First-principles data

1. Ti4AlGeC2 (space group P-6m2), antimony-on-germanium substitution, 1 in 4: GGA-PBEsol substitutional energy 0.5 eV
2. Rb2PdF2Cl2 (space group Cmmm), neutral palladium self-interstitial, 28-atom cell: TASK (remark: doubtful) total spin moment per cell 0.487 Bohr magnetons, largest local magnetic moment (spin contribution) 0.338 Bohr magnetons
3. ordered CdS0.2Te0.8 (space group Imm2): HISS calculated minimum direct band gap 1.675 eV
4. ordered In0.5Ga0.125Al0.375P (space group Cm), neutral missing indium atom (site 3 of 3), 32-atom cell: r²SCAN+rVV10 largest local magnetic moment (spin contribution) 0.076 Bohr magnetons
5. MoCuAl4 (space group P4/mmm), chromium-on-molybdenum substitution, 1 in 4: GGA-PBEsol density of states within about 0.4 eV of the Fermi energy 0.539 states/eV per atom, spin polarization near the Fermi level 6.33 %, largest local magnetic moment (spin contribution) 1.927 Bohr magnetons
6. CuInHf2O6 (space group R3), neutral hafnium self-interstitial, 70-atom cell: r²SCAN+rVV10 calculated widest gap in the density of states around EF 1.372 eV, calculated energy gap between occupied and unoccupied states 1.372 eV
7. HfNbN2 (space group Pbcm): r²SCAN density of states within about 0.4 eV of the Fermi energy 0.297 states/eV per atom
8. ordered Ga0.75Al0.25P0.25As0.75(11-20) (space group P3m1), 9.9 Å film: TASK ionization potential (IP) 5.6 eV